According to optPBE-vdW, AgGaSn2 (space group P4/mmm, no. 123) has a mean density of states in a window of roughly ±0.2 eV centred on E_F of 0.413 states/eV per atom, an average Fermi velocity of 8.792 10⁵ m/s, a G_Hill of 10.26 GPa, a Young's modulus E in the Hill approximation of 28.62 GPa, a C11 of 58.33 GPa and a C12 of 41.56 GPa.
At the HSE06 hybrid DFT level, Sn3CSi6 (space group Cm, no. 8) shows a calculated bandgap of 0.4 eV.
At the MACE-MPA-0+D3(BJ) (machine-learned potential) level, Li2Tl2STe2Se (space group C2, no. 5) shows a volume per atom of 28 Å³ per atom.
According to DFT (PBEsol), ScNb2B6 (space group P6/mmm) has an enthalpy of formation of -0.9 eV atom⁻¹.
According to r2SCAN+SOC, WMoRu3Ag3 (space group Amm2) has a volume per atom of 15 Å³ per atom.
According to DFT (PBEsol), Ti2CuAl3 (space group R-3m) (+1.5% biaxial strain in the (11-20) plane) has a calculated bandgap of 0.0 eV.
At the optB88-vdW level, KIrS2 (space group P-3m1, no. 164) shows a wavenumber of the lowest-lying optical phonon at the Brillouin zone centre (negative if imaginary) of 105.3 1/cm.
At the HISS+SOC level, ZrS3 (space group P21/m, no. 11) (+1.5% uniaxial strain along [010]) shows a calculated minimum direct energy gap of 2.531 eV. Experiment gives unstrained ZrS3 (ZrSe3 type, P21/m) a smallest direct gap of 2.57 eV (single crystal, E perpendicular to b, optical absorption).